| Crystal | Space group | System | Method | Remark | Result |
|---|---|---|---|---|---|
| marcasite FeTe2 | Pnnm | (010) surface, 18.8 Å film | r2SCAN meta-GGA | doubtful | density of states N(E) averaged over approximately E_F ± 0.2 eV 0.316 states/eV per atom |
| rhombohedral As2CdSi(11-20) | R3m | 4.1 Å film | GGA-PBEsol | - | avg. NN distance r_NN 2.365 Å; separation of the film's two opposite outermost atomic planes 3.152 Å; minimum distance between any two atoms 2.286 Å |
| Ni2MnGa | I4/mmm | (100) surface, 3.8 Å film | GGA-PBE | - | workfunction 4.27 eV |
| Mo3SSe5 | Cm | - | PBE+D3(BJ) | - | ΔE_f -0.73 eV per atom |
| trigonal Ge6SiSn5 | P3m1 | - | rev-vdW-DF2 | - | ΔE_f 0.08 eV per atom |
| InAlN2 | Pmn21 | - | DFT-LDA | - | Θ_D (elastic) 550.4 K |
| orthorhombic GaO4Ta(010) | Pmc21 | 15.0 Å film | HSE06@PBE | - | calculated min. direct gap 4.688 eV |
| monoclinic Br2Cu | C2/m | aluminum on the copper site, under -0.8% of biaxial strain in the (001) plane, 16.7% Al | PBE+D3(BJ) | - | a-axis length 7.105 Å; b lattice parameter 3.452 Å; length of lattice vector c 7.042 Å; ⟨d_NN⟩ (dopant site, 4-fold coordination) 2.433 Å; ΔV/V (per-atom volumes) 1.461 % |
| VMoN2 | P-3m1 | - | GGA-PBE | - | density of states N(E) averaged over approximately E_F ± 0.2 eV 0.470 states/eV per atom; avg. Fermi velocity v_F 4.948 10⁵ m/s |
| rhombohedral CsF2Rb(11-20) | R-3m | 6.3 Å film | HSE06@PBE | - | electron affinity (EA) 0.89 eV |
| hexagonal STa(11-20) | P-6m2 | 8.2 Å film | GGA-PBE | - | γ_surf 1.15 J m⁻² |
| O1-NiO2 | - | copper on the nickel site, under -0.5% of biaxial strain in the (0001) plane, 1 in 9 | PBE+D3(BJ) | - | calculated largest spacing between adjacent energy levels near the Fermi level 0.300 eV; calculated highest occupied to lowest unoccupied eigenvalue gap 0.000 eV |